We ran DFT-r2SCAN on Ag substituting for Ni (11-fold site) in Ni5Si2 (P2/m) (1 in 20) and found that its density of states within about 0.4 eV of the Fermi level is 0.530 states/eV per atom. When a neutral Nb vacancy (site 1 of 2) in NbC (P63/mmc) (48-atom cell) is calculated with DFT-HSE06, the density of states within about 0.4 eV of the Fermi level is 0.276 states/eV per atom. We ran MACE-MPA-0 (machine-learned potential) on intermetallic MnRh₅In₄ (P4/mmm, no. 123) and found that its bulk modulus is 150 GPa. We ran DFT-r2SCAN on the yttrium hafnium nitride Y₄HfN₅ (I4/m, no. 87) and found that its formation energy is -2.04 eV/atom. We ran DFT-HSE06 on a (0001)-oriented surface of intermetallic MgPt₃Ga₃ (R3̄, no. 148) (11.5 Å thick layer) and found that its computed band gap is 0.00 eV. When a substitutional Au impurity at the Be site (Au_Be) in B3 BeSe (1 out of 27) is calculated with DD-PBE0 (remark: doubtful), the net spin moment of the cell is 1 μB. When a (110)-oriented surface of intermetallic MgZrCo (Cmcm, no. 63) (12.4 Å thick layer) is calculated with DFT-HSE06 (remark: doubtful: it includes the strain energy of another functional's geometry), the surface energy is 1.72 J/m2. We ran SCAN+rVV10 on Sn substituting for Sb in Na2ScSbTe4 (P2/m) (1 in 4) (remark: doubtful: it includes the strain energy of another functional's geometry) and found that its substitution energy is 0.04 eV. We ran MACE-MPA-0 (machine-learned potential) on intermetallic Y₅AuCu₄ (P4/mmm, no. 123) (remark: without LO-TO splitting) and found that its highest zone-center phonon is 138 cm-1. When a substitutional P impurity at the Se site (P_Se) (site 2 of 2) in a sheet of Mo₂SSe₂Te (1 out of 12) is calculated with DFT-r2SCAN (remark: doubtful), the electron affinity is 4.65 eV. When SrCa3Mg4 (P4/mmm) is calculated with optB88-vdW (remark: doubtful: it includes the strain energy of another functional's geometry), the formation energy is -0.12 eV/atom. We ran DFT-r2SCAN on a (101̄1)-oriented surface of AlB2-type TiB₂ (P6/mmm, no. 191) (10.1 Å thick layer) and found that its mean distance to the nearest neighbour is 1.924 Å, its distance between the film's outermost nuclei is 8.630 Å and its shortest distance between two atoms is 1.706 Å. When AsSe2 (C2/m) is calculated with r²SCAN+D3(BJ), the hole mass (harmonic mean over directions) is 0.206 m_e. We ran DFT-HSE06 on the yttrium selenide Y₂Se₃ (Fddd, no. 70) and found that its computed band gap is 2.16 eV. We ran DFT-HSE06 on Sc₅SiS₄ (I4/m, no. 87) (remark: doubtful: it includes the strain energy of another functional's geometry) and found that its formation energy is -1.83 eV/atom. We ran DFT-r2SCAN on a (101)-oriented surface of intermetallic Sc₅Ru₄In (P4/mmm, no. 123) (6.3 Å thick layer) (remark: doubtful) and found that its density of states within about 0.2 eV of the Fermi level is 0.679 states/eV per atom.